formula & symmetry & system & functional & remark & result \\
\hline
amorphous InGaZnO_x (In/Ga/Zn molar ratio 3/2/1) & - & Zn atom (neighbours O at 1.93, 1.97 and 2.03 Å; H at 1.64 Å; nearest metal Zn at 3.12 Å; 1.64 Å from the defect) at an O vacancy holding one H (charge +1; as H on metal; the missing O was bonded to 1 In, 1 Ga and 1 Zn; nearest metals Ga at 1.8 Å, Zn at 1.9 Å, In at 2.3 Å, Ga at 3.2 Å and Ga at 3.5 Å) & LAK ΔSCF on r²SCAN geometries & not checked against measurements; a learned potential made the glass; without the cell's charged background, about 0.2 eV higher per unit of positive charge & core-level Zn 2p binding-energy shift (relative to its element's mean in the defect-free film) 0.46 eV \\
Ir(C5H7O2)3 adsorbed on B-modified Ir(111) (23.6 B adatoms per nm²) & - & 1.61 nm² cell, acac: acetylacetonate & RPBE//rev-vdW-DF2 & the same calculation in rev-vdW-DF2 missed its lab check on clean surfaces; the search may have missed a lower arrangement of the layer; the clean surface was searched harder than the layer & change in adsorption energy from the clean surface (positive if weaker) -1.49 eV \\
4H-silicon carbide & - & O–P defect pair (O$_{i}$–P$_{Si}$), 4H polytype, charge -1, Cs symmetry, local vibrational mode: the 3rd highest of 5, in a phonon gap & PBEsol at r²SCAN's lattice & its lab check passed, but had no case like this & harmonic wavenumber 653 cm-1 \\
vacant O site near the boundary between a nitrided SiO$_{2}$ film and the polar faces of the 4H polytype of SiC & - & 0.6 Å into the amorphous SiO2 from interface 2, the C face, (000-1), of 4H-SiC against nitrided SiO2, total charge +1, reaction: among the atoms of Si-H-C, a step that breaks C-H and forms C-Si and O-H & HISS + transition-state theory with a kT/h prefactor & one path at one site in one model; a more direct path may be much lower; not checked against measurements & log10 of the zero-point-corrected forward rate per second (at 125 °C) -6.0; log10 of the zero-point-corrected forward rate per second (at 400 °C) 2.0 \\
cubic ruthenium aluminide & Pm$\bar{3}$m & antisite mixing between the sublattices, chemical long-range order 0.51 (1 ordered, 0 random), started with aligned moments, static atoms, averaged over all directions & r²SCAN + Kubo-Greenwood on PBEsol geometries & not checked against measurements; some moments ended antiparallel, which may not be the lowest order; this functional tends to overestimate metals' moments; relaxed without spin & residual resistivity of one spin channel alone (spin parallel to the starting moments) 490 μΩ cm; residual resistivity of one spin channel alone (spin antiparallel to the starting moments) 510 μΩ cm \\
hydrolytic Si–N scission mediated by aqueous H$_{3}$PO$_{4}$ in a Si(NH$_{2}$)$_{2}$F-N(SiH$_{3}$)$_{2}$ cluster representing silicon nitride & - & 3 additional explicit water molecules, 1 M etchant, associative mechanism & r²SCAN-D4/SMD//B3LYP-D4 & this method missed its lab check; probably overstates the barrier, as another protonated group would leave first; counts from a minimum that may not be reached; ωB97M-V's Si-N barriers are far below those from measured etch rates & Gibbs energy barrier at 25 °C (largest rise from the reactants or any minimum reached first, even off the path) 34.8 kJ/mol; log10 of the Eyring rate per bond in s⁻¹ (25 °C, 1 mol/L of etchant) 6.7 \\
In-Ga-O in the amorphous phase (In:Ga at. ratio 3:1) & - & Ga atom (bonded to 4 O; 3.64 Å from the defect) at an O vacancy (charge +2; the missing O was bonded to 3 In and 1 Ga; nearest metals In at 1.9 Å, In at 2.2 Å, Ga at 2.4 Å, In at 2.6 Å and In at 3.3 Å) & LAK on r²SCAN geometries & such values missed their lab check; a learned potential made the glass & quadrupole coupling C_Q of ⁷¹Ga 26.3 MHz \\
amorphous InGaZnO4 with 6.9 OH per nm² & - & band of the bend of OH bonded to Ga and In (the higher in wavenumber of 2 such; one mode per cell) at the reacting site before the step O-SiH3* + H2O → O-SiH2(OH)* + H2 (earlier: SiH3(NiPr2) binds at O-H and loses NiPr2 as HNiPr2), 1.2 nm² cell & r²SCAN+rVV10 & not checked against measurements; one small patch, and a learned potential made the glass & infrared intensity (per cell, field normal to the surface) 7.0 km/mol \\
monoclinic zirconium oxide & - & Os at the Zr position (Os$_{Zr}$), charge +1, spin 3/2, about C1 symmetry, nucleus: Zr with 7 O at 2.04 to 2.35 Å, 3.38 Å from the atom with the most spin & r²SCAN on HSE06 geometries & hardly checked against measurements for such a metal; the isotropic part is numerically unsure by about 3 MHz; the isotropic part lacks core polarization; in a test radical the isotropic part was over 25% off the all-electron value & isotropic ⁹¹Zr hyperfine coupling a -5.30 MHz \\
bare (111)-oriented Al & - & band of the Hf-N stretch of N bonded to two C and Hf (mixed with the rock of CH3 bonded to N; 2 modes per cell) at the reacting site after the step Hf(NMe2)4 → Hf(NMe2)3* + NMe2*, 1.1 nm² per periodic cell & r²SCAN+rVV10 & not checked against measurements; the product may have lower forms & infrared intensity (per cell, field normal to the surface) 6.3 km/mol \\
uncoated TiN(100) substrate & - & ordered monolayer of the carboxylic acid C8H8O2 (R-COOH → RCOO* + ½ H2, R = benzyl) & r²SCAN+rVV10 on rev-vdW-DF2 geometries & this kind of calculation missed its lab check & packing density with the lowest energy per molecule (out of 3.2, 3.74 and 4.48) 3.20 molecules/nm² \\
shorted capacitor of wurtzite Al0.67Sc0.33N (0001) on Al(111) and under Ru(0001) & - & 8 cation planes thick, ordered alloy with zigzag chains of the rarer cation, fcc Al and hcp Ru strained to fit the film, abrupt single-domain model, at the top electrode & PBEsol on r²SCAN+rVV10 geometries & the same calculation in r2SCAN+rVV10 missed its lab check; an electrode reconstructed; includes any change in the interface's bonding & change in the electron barrier on polarization switching (pointing away from the electrode minus toward it) -0.51 eV \\
amorphous SiOCN with 11 at.% H (Si$_{40}$O$_{40}$N$_{18}$C$_{10}$H$_{14}$ model) & - & reaction Si-C + HCl → Si-Cl + H-C of one molecule with one Si-C bond, product formed by breaking one 1.98 Å Si-C bond singled out for a low TS, attacked Si center bearing 3 O and 1 C, outgoing C attached to 2 H and 2 Si with its other bonds 101°, 102° and 140° from the one that breaks & r²SCAN+rVV10 & the glass is a bond-switching model & distance from the attacked Si to the leaving C 4.65 Å; distance from the attacked Si to the molecule's Cl 2.02 Å; distance from the molecule's Cl to the transferred H 3.07 Å; distance from the leaving C to the transferred H 1.10 Å \\
diamond cubic Si & Fd-3m & interstitial Be, charge +1, spin 1/2, about D3d symmetry, nucleus: Si with 1 Be at 2.30 Å and 4 Si at 2.35 to 2.43 Å, 2.3 Å from the atom with the most spin, mean of 6 alike & HSE06 & - & net spin on the atom (in its Voronoi cell) 0.024 electrons; net s spin on the atom (in its PAW sphere) -0.001 electrons; net d spin on the atom (in its PAW sphere) 0.005 electrons \\
Si on Hf's site with added H near the interface of amorphous HfO2 on amorphous InGaZnO4 & - & 2.6 Å into the amorphous HfO2 from interface 1 & r2SCAN & one site in one model; includes a wider rearrangement of the stack; its depth differs with its charge; not checked against measurements & binding energy (positive if bound) relative to a free H atom (Fermi level at mid-gap of amorphous InGaZnO4) 4.60 eV \\
amorphous In-Ga-Zn oxide (In:Ga:Zn = 10:1:1) & - & O atom (bonded to 2 In, 1 Ga and 1 Zn; 3.03 Å from the defect) at an O vacancy (charge 0; the missing O was bonded to 3 In and 1 Ga; nearest metals Ga at 1.7 Å, In at 1.9 Å, In at 2.4 Å, In at 2.9 Å and In at 3.5 Å) & LAK on r²SCAN geometries & such values missed their lab check; a learned potential made the glass & quadrupole coupling C_Q of ¹⁷O 2.95 MHz \\
aqueous Ga(OH)$_{2}$(H$_{2}$O)-AsH$_{2}$ + HF reaction (Ga–As cleavage, GaAs cluster model) & - & without additional explicit water molecules, etchant 1 mol L⁻¹, route in which the metal binds the incoming group first & DLPNO-CCSD(T)/CBS//B3LYP-D4 plus ωB97M-V/SMD solvation & this method missed its lab check; includes the metal's uptake of water; the metal may hold too few waters & Gibbs energy of the reactant complex relative to the separated reactants (25 °C) 0.6 kJ/mol; Gibbs energy of the first transition state relative to the separated reactants (Ga-F forms, Ga-O breaks and H transfer, 25 °C) 36.1 kJ/mol; Gibbs energy of the first intermediate relative to the separated reactants (with the bond whole and a new group other than water on the metal, 25 °C) -30.3 kJ/mol; Gibbs energy of the second transition state relative to the separated reactants (2 H transfers, 25 °C) 64.5 kJ/mol; Gibbs energy of the second intermediate relative to the separated reactants (with the bond whole and a new group other than water on the metal, 25 °C) -5.0 kJ/mol; Gibbs energy of the product complex relative to the separated reactants (25 °C) -13.2 kJ/mol \\
gas-phase DI channel e⁻ + SbH$_{2}$(NiPr$_{2}$) → 2e⁻ + SbH(NiPr$_{2}$)⁺ + H & - & - & CCSD(T)//ωB97X-D3(BJ) & not checked against measurements & thermochemical threshold energy at 0 K 8.98 eV \\
bare Cu2O(111) & - & C atom (in CH3AlCl; bonded to 3 H and Al) of reacted AlMe2Cl (split into CH3AlCl (on Cu and O) and CH3O (with O from the slab, with no bond to the surface)), coverage 0.81 per nm² & r²SCAN ΔSCF on r²SCAN+rVV10 geometries & not checked against measurements; another termination may be more stable; the surface is metastable, as it has a lower form; other products may be lower & core-level C 1s binding-energy shift (relative to C bonded to 3 H and Al in gaseous AlMe2Cl) -0.87 eV; initial-state part of the C 1s shift (relative to C bonded to 3 H and Al in gaseous AlMe2Cl) 0.39 eV; final-state (screening) part of the C 1s shift (relative to C bonded to 3 H and Al in gaseous AlMe2Cl) -1.26 eV \\
gas-phase oxidative-addition pathway from Mo(CH$_{2}$CHCHCH$_{2}$)$_{2}$ + SiH$_{2}$Cl$_{2}$ to MoH(CH$_{2}$CHCHCH$_{2}$)$_{2}$(SiHCl$_{2}$) & - & - & ωB97X-D3(BJ) & - & Hirshfeld charge on the Mo in the first reactant 0.45 e; Si-H distance (reacting bond in the second reactant) 1.47 Å; Si-H Mayer bond order (reacting bond in the second reactant) 0.94; Hirshfeld charge on the Si in the second reactant 0.35 e \\
an N vacancy with added H near the interface of Al2SiO5 on GaN(0001) & - & 0.8 Å into the GaN from interface 2, the N face, (000-1), of GaN against Al2SiO5 & HISS & one site in one model; includes a wider rearrangement of the stack; the passivant doesn't stay bonded at the defect; its depth differs with its charge; not checked against measurements & passivation reaction energy (negative if exothermic) exchanging atoms with H2 molecules (Fermi level at mid-gap of GaN) -0.48 eV \\
HZO & Pc & Si–Mg defect pair (Si$_{Hf}$–Mg$_{Hf}$), polar orthorhombic phase, Hf and Zr in alternate (001) planes, charge -1, spin 1/2, about C1 symmetry, nucleus: O with 1 Hf at 2.04 Å, 1 Zr at 2.15 Å and 1 O at 2.34 Å, with the most spin & HSE06 & this charge is never the stable one & isotropic ¹⁷O hyperfine coupling a -44.5 MHz; axial ¹⁷O hyperfine coupling b (A∥ = a + 2b) -116 MHz; quadrupole coupling eQVzz/h of ¹⁷O -12.5 MHz; field-gradient asymmetry η 0.29; net spin on the atom (in its Voronoi cell) 0.749 electrons; net s spin on the atom (in its PAW sphere) 0.011 electrons \\
P on Ta's site in amorphous TaC & - & mean over sites & r2SCAN & not checked against measurements; a learned potential made the glass; some hops don't start from their lowest state; sites were chosen for an easy hop of the host's atom & barrier to hop into a neighbouring Ta vacancy 0.61 eV \\
bare GaN (10$\bar{1}$0) substrate & - & Cl atom (bonded to Si; Cl-Si 2.03 Å) of intact adsorbed Si2Cl6, at a coverage of 1.01/nm² & HSE06 ΔSCF on r²SCAN+rVV10 geometries & not checked against measurements; partly dissociated, with a bond stretched by over 18%; at best metastable, as a reacted form is lower & core-level Cl 2p3/2 binding-energy shift (relative to Cl bonded to Si in gaseous Si2Cl6) -1.20 eV \\
cubic ZnS (F-43m) doped with In on 6.25% of the Zn sites (1.6×10²¹ cm⁻³) & - & regularly spaced neutral dopants, constrained to the pristine r2SCAN cell, no SO coupling & TASK on r²SCAN geometries & not checked against measurements & theoretical mean energy of the majority-spin impurity band in the gap (above the valence band edge) 2.80 eV; theoretical bottom of the majority-spin impurity band in the gap (above the valence band edge) 2.61 eV; theoretical top of the majority-spin impurity band in the gap (above the valence band edge) 2.84 eV; filling of the majority-spin impurity band in the gap 100 %; share on In of the majority-spin impurity band in the gap 37 %; share on In's neighbors of the majority-spin impurity band in the gap 53 % \\
gaseous NbO2 & - & name: niobium dioxide & binary-encounter-Bethe (BEB) theory on G0W0 levels//ωB97X-D3(BJ) & not checked against measurements & electron-impact ionization rate coefficient (Maxwellian electrons, kT = 2 eV) 4.1e-16 m³/s; electron-impact ionization rate coefficient (Maxwellian electrons, kT = 3 eV) 2.6e-15 m³/s; electron-impact ionization rate coefficient (Maxwellian electrons, kT = 5 eV) 1.4e-14 m³/s; electron-impact ionization rate coefficient (Maxwellian electrons, kT = 10 eV) 6.4e-14 m³/s \\
amorphous InGaZnO_x (In/Ga/Zn molar ratio 2/3/1) & - & O atom (bonded to 2 In and 1 Ga; 3.53 Å from the defect) at an O vacancy holding one H (charge -1; as H on metal; the missing O was bonded to 2 In and 2 Ga; nearest metals In at 1.6 Å, In at 2.1 Å, Ga at 2.2 Å, Ga at 2.3 Å and Zn at 3.4 Å) & r2SCAN & not checked against measurements; a learned potential made the glass; metals trap two of the electrons, and in HSE06 such forms are almost never as stable as charge +1; without the cell's charged background, about 0.2 eV higher per unit of positive charge; with the core hole its sign may differ & initial-state O 1s binding-energy shift (relative to its element's mean in the defect-free film) -0.15 eV; initial-state O 1s binding-energy shift (relative to the same atom without the defect) -0.15 eV \\
In-Ga-O in the amorphous phase (In:Ga at. ratio 2:1) & - & O atom (bonded to 4 In at 2.07 to 2.46 Å), undefected host, quenched structure no. 7 & HSE06 on r²SCAN geometries & such values missed their lab check; a learned potential made the glass & quadrupole coupling C_Q of ¹⁷O 2.10 MHz \\
gaseous Zr(tBu)Cl3 & - & name: (tert-butyl)trichlorozirconium & binary-encounter-Bethe (BEB) theory on G0W0 levels//ωB97X-D3(BJ) & not checked against measurements & total electron-impact ionization cross section at 10 eV 0.129 Å²; total electron-impact ionization cross section at 12 eV 0.481 Å²; total electron-impact ionization cross section at 15 eV 3.60 Å²; total electron-impact ionization cross section at 20 eV 9.96 Å²; total electron-impact ionization cross section at 30 eV 18.5 Å²; total electron-impact ionization cross section at 50 eV 25.1 Å² \\
Ti(CH$_{3}$)Cl$_{3}$* + SiCl$_{3}$* → Ti(CH$_{3}$)Cl$_{2}$* + SiCl$_{4}$* on the Si/Ti-terminated C54-TiSi$_{2}$(131) surface, Miller indices referred to axes a < b < c & - & - & harmonic transition-state theory on RPBE//rev-vdW-DF2 & the saddle has no imaginary mode on a rigid slab & log10 of the forward rate constant in s⁻¹ (200 °C, per site at unit coverages) -4.0; log10 of the forward rate constant in s⁻¹ (300 °C, per site at unit coverages) -0.9; log10 of the forward rate constant in s⁻¹ (400 °C, per site at unit coverages) 1.3; log10 of the backward rate constant in s⁻¹ (300 °C, per site at unit coverages) 6.9 \\
amorphous Ga-Zn oxide (Ga:Zn = 1:1) & - & Zn atom (neighbours O at 1.92, 1.94 and 2.08 Å; H at 1.59 Å; nearest metal Zn at 2.83 Å; 1.59 Å from the defect) at interstitial H (charge -1; as H on metal; nearest metals Zn at 1.6 Å, Zn at 1.8 Å, Ga at 3.1 Å, Ga at 3.1 Å and Zn at 3.3 Å) & r2SCAN & such values missed their lab check; a learned potential made the glass; usually not the lowest form at this charge; the sign means little, as η is near 1 & quadrupole coupling C_Q of ⁶⁷Zn 18.9 MHz; field-gradient asymmetry η 0.87 \\
cubic titanium monocarbide & - & Mg at the Ti position (Mg$_{Ti}$) & r2SCAN & not checked against measurements & isotropic principal value of the elastic dipole (positive if it expands the crystal) 4.4 eV \\